First-principles data

An F atom (in C5HF6O2, which has no bond to the surface; bonded to C; one of 6 alike) of reacted hexafluoroacetylacetone (enol) (split into C5HF6O2 (with no bond to the surface) and H (on N)) on AlN(0001), with NH2 on three in four of the top Al atoms and NH3 on the rest (coverage 1.00 per nm²) was studied in r2SCAN ΔSCF on r2SCAN+rVV10 geometries (remark: not checked against measurements; the slab has an unscreened polarization field; other products may be lower), where its core-level F 1s binding-energy shift (relative to F bonded to C in gaseous Hhfac, a mean over 6 such atoms) equals -2.63 eV, its initial-state part of the F 1s shift (relative to F bonded to C in gaseous Hhfac, a mean over 6 such atoms) equals -1.78 eV and its final-state (screening) part of the F 1s shift (relative to F bonded to C in gaseous Hhfac, a mean over 6 such atoms) equals -0.85 eV.
The (V_La + F_O) complex in rhombohedral LaAlO3 (space group #167) (charge -2, atom: F with 2 Al at 1.98 Å and 3 La at 2.70 to 2.93 Å, part of the defect) was studied in HSE06 ΔSCF on r2SCAN geometries (remark: such values missed their lab check, which had only other elements), where its core-level F 1s binding-energy shift (relative to F on O's site at charge +1) equals -0.78 eV.
Within PBEsol ΔSCF on r2SCAN+rVV10 geometries, an F atom (bonded to Si and Ge of the surface) of reacted XeF2 (split into Xe (with no bond to the surface), F (on Ge and Si) and F (on Si)) on Si0.5Ge0.5(100)-2×1 with 1 ML of Cl (one on every dimer atom) (coverage 0.82 per nm²) (remark: not checked against measurements; one random arrangement of the alloy; other products may be lower) is found to have a core-level F 1s binding-energy shift (relative to F bonded to Xe in gaseous XeF2) of 0.27 eV.
An F atom (in F5W; bonded to W; accepting an H bond from O; one of 4 alike) of the adsorbed product of the step O-H* + WF6 → O-WF5* + HF on 4H-SiC(0001), with one OH on each top Si atom (coverage 1.02 per nm²) was studied in HSE06 ΔSCF on r2SCAN+rVV10 geometries (remark: not checked against measurements; an idealized termination; the product may have lower forms; less sure, as electrons probably drifted into a level that the hole pulls down), where its core-level F 1s binding-energy shift (relative to F bonded to W in gaseous WF6) equals -2.53 eV.
F on O's site next to interstitial H in wurtzite BeO (space group P63mc) (charge -2, atom: F with 3 Be at 1.46 to 1.75 Å, part of the defect) was studied in r2SCAN ΔSCF (remark: such values missed their lab check, which had only other elements), where its core-level F 1s binding-energy shift (relative to F on O's site at charge +1) equals -3.99 eV, its initial-state part of the F 1s shift (relative to F on O's site at charge +1) equals -4.12 eV and its final-state (screening) part of the F 1s shift (relative to F on O's site at charge +1) equals 0.13 eV.
An F atom (in F2N; bonded to N; one of 2 alike) of reacted NF3 (split into F2N (on Ge) and F (on Ge)) on Ge(100)-(2×1) with the dangling bond of every dimer atom saturated by one H (coverage 0.78 per nm²) was studied in HSE06 ΔSCF on r2SCAN+rVV10 geometries (remark: not checked against measurements; other products may be lower; less sure, as electrons probably drifted into a level that the hole pulls down), where its core-level F 1s binding-energy shift (relative to F bonded to N in gaseous NF3) equals -4.54 eV.
Within r2SCAN ΔSCF on r2SCAN+rVV10 geometries, an F atom (in F4S, which has no bond to the surface; bonded to S; F-S 1.75 Å; one of 2 alike) of reacted SF6 (split into F4S (with no bond to the surface) and 2 × F (on Si)) on Si(100)-(2×1), with one F on each dimer atom (coverage 0.85 per nm²) (remark: not checked against measurements; other products may be lower) is found to have a core-level F 1s binding-energy shift (relative to F bonded to S in gaseous SF6) of -3.77 eV, an initial-state part of the F 1s shift (relative to F bonded to S in gaseous SF6) of -1.11 eV and a final-state (screening) part of the F 1s shift (relative to F bonded to S in gaseous SF6) of -2.66 eV.
Within HSE06 ΔSCF on r2SCAN+rVV10 geometries, an F atom (bonded to Si of the surface; one of 2 alike) of reacted ClF3 (split into CH3Cl (with CH3 from the slab, with no bond to the surface), CH3F (with CH3 from the slab, with no bond to the surface) and 2 × F (on Si)) on (101) face of alpha-cristobalite SiO2 with 2.4 O-bound trimethylsilyl groups and 2.4 OH groups per square nanometre (coverage 0.61 per nm²) (remark: not checked against measurements; one of several forms of this termination; other products may be lower) is found to have a core-level F 1s binding-energy shift (relative to F bonded to Cl in gaseous ClF3, a mean over 3 such atoms) of -2.22 eV.